Computed values

crystal & space group & system & theory & remark & result \\
\hline
amorphous HfO₂ slab, bare before 10.0 HCl per nm² were added & - & recoil ejection of HCl from the surface, non-covalently held HCl, kicked as one body along the outward normal with 0.4014 eV, Cl depth 1.31 Å from the topmost atom, 1.19 nm² cell, 0 K, one trajectory & r2SCAN molecular dynamics & may be off, as the trajectory didn't conserve energy well; a learned potential made the glass & max. HCl restoring force 0.17 eV/Å; HCl displacement along the outward normal at peak force 0.53 Å; angle between the HCl velocity and the surface normal at the moment of escape 37 °; lateral kinetic energy of HCl as it clears the surface 0.04 eV; E_kin (rot. + vib.) of the outgoing HCl as it escapes the surface 0.00 eV; E_k(slab) when the HCl gets clear of the surface 0.01 eV \\
hydroxylated α-Al2O3(0001), with 15.3 bridging OH per nm² & - & surface O atom (bonded to 2 Al, and to Ga of the adsorbate; level with the adsorbate-free surface's top heavy atom; one of 2 alike) beside the adsorbed product of the step O-H* + O-GaEt2* → (O)2GaEt* + C2H6 (earlier: GaEt3 binds at O-H and loses Et as C2H6), coverage 0.73 per nm² & r2SCAN+rVV10 & the product may have lower forms & O-Al bond length (min) 1.76 Å; largest bonded O–Al distance 1.86 Å; O–Ga(ads) bond length 1.79 Å \\
β-trisilicon tetranitride & P6₃/m & Hᵢ-Ti(Si) associate, lowest-energy configuration for each charge state & DFT-HSE06 & not checked against measurements & formation energy change ΔE_form at the VBM for defect charge -1 and a -1.5% hydrostatic change in cell volume 232 meV; formation energy change ΔE_form at the VBM for defect charge -1 and a +1.5% hydrostatic change in cell volume -229 meV; ΔE_form (-2% biaxial strain, (001) plane, q = -1, E_F at VBM) 330 meV; ΔE_form (+2% biaxial strain, (001) plane, q = -1, E_F at VBM) -331 meV; formation enthalpy change of the defect in charge state -1 with uniaxial loading along [100] to -1% strain, preferred orientation, Fermi energy at the valence-band edge 8 meV; formation enthalpy change of the defect in charge state -1 with uniaxial loading along [100] to +1% strain, preferred orientation, Fermi energy at the valence-band edge -103 meV \\
free-standing (001) slab of monoclinic (P21/c) HfO₂ with 6 cation layers & - & 2×1 surface cell, unpassivated surfaces, 2 Nd_Hf and 1 V_O per 53 Å² supercell, dopants in the central layers of the slab & r2SCAN+rVV10 & not checked against measurements; the doped film is only metastable & neodymium dissolution energy (hexagonal Nd₂O₃ in, monoclinic HfO₂ out) 0.938 eV per Nd; magnitude of the doping-induced change in the vacuum-level step 0.59 eV \\
elemental silicon (Si) & - & Sb(Si)-S(Si) associate, charge 0, spin 1/2, about C3v symmetry, nucleus: Si with 4 Si at 2.35 to 2.36 Å, 3.86 Å from the atom with the most spin, mean of 3 alike & PBEsol on HSE06 geometries & the cell is far too small for this state & Voronoi spin population of the atom 0.010 electrons \\
α-AlF₃(112̄0) surface & - & ligand transfer F* + BCl3 → Cl* + BFCl2, which hands Cl to a top Al atom (originally bonded to 5 F), in-plane supercell area: 1.39 nm2 & r2SCAN+rVV10 & - & bond distance of the new Cl–Al bond in the final state 2.10 Å \\
LaF3(0001) & - & ligand transfer F* + AlCl(CH3)2 → CH3* + AlFCl(CH3), which hands CH3 to a top La atom (originally bonded to 9 F; already with 1 CH3 in place of as many F), 1.33 nm² cell & r2SCAN+rVV10 & - & carbon-lanthanum distance in the transition-state geometry, for the bond that forms 2.74 Å; aluminum-fluorine distance in the transition-state geometry, for the bond that forms 1.77 Å; aluminum-carbon distance in the transition-state geometry, for the bond that breaks 2.61 Å; ν_imag of the transition state (lower bound) 266 cm⁻¹ \\
intermetallic Ru₂Al₃ & I4/mmm & vacancy-assisted Y migration, substitutional on the Ru site, paired with V_Ru & PBEsol on r2SCAN geometries & not checked against measurements; an upper bound; activation energies built on it missed their lab check & activation energy for migration within the (001) plane 3.46 eV; upper bound on the migration barrier for three-dimensional diffusion 7.09 eV; highest saddle-point energy for solute jumps, relative to the most stable solute–vacancy pair 3.46 eV \\